Simulation summary

monoclinic S2 Se2 Sn1 Zr1 (C2/m); r²SCAN+rVV10; unit-cell parameter a 6.453 Å; lattice constant b 3.727 Å; c 12.07 Å; density 4.940 g/cm³; ⟨dNN⟩ 2.634 Å; average distance d_avg from Zr to the 6 nearest atoms 2.679 Å
rhombohedral Ge1 Sc2 Zn3 (R-3m); r²SCAN+SOC; cell volume per atom 17 Å³/atom